- CuCd4P3 (space group P-6m2), at 1 GPa: r2SCAN lattice parameter along the a axis 4.618 angstrom, unit-cell parameter c 8.721 angstrom, ρ 6.249 g/cm3, mean nearest-neighbour distance 2.611 angstrom, first-shell ⟨d⟩ at the Cd site 2.931 angstrom
- barium titanium sulfide (space group P3m1): MACE-MPA-0 (machine-learned potential) ΔEf -1.28 eV per atom
- delafossite CuRhO2, (0001)-plane biaxial strain: +3%: PBEsol (remark: doubtful) ε∞ (isotropic average) 11.89, long-wavelength refractive index n∞ averaged over polarisation directions 3.448
- CuGaSSe (space group Cc), (001)-plane biaxial strain: +1.5%: PET-OMat-S (machine-learned potential) lowest zone-centre optic mode frequency (negative when imaginary) 66.31 cm-1
- Si2CGe (space group I-42d), (001)-plane biaxial strain: +1%: GFN1-xTB (tight binding) atomic volume 16.3 Å³ per atom
- Zn2NI (space group P3m1): PBE+D3(BJ) (remark: doubtful: the gap is so narrow that the bands may be inverted) conduction-band effective mass 0.05 mₑ
- GaAl2 (space group C2/c), 8 GPa: PBEsol atomic volume 15.3 Å³ per atom
- ordered Ta1.5Nb0.5O5 (space group Pm), ε_[001] = +1.5%, uniaxial: PBE lattice parameter along the a axis 6.829 angstrom, lattice parameter b 3.881 angstrom, unit-cell parameter c 7.851 angstrom, ρ 6.641 g/cm3, mean nearest-neighbour distance 1.941 angstrom, shortest O–X distance (X in the first shell) 1.869 angstrom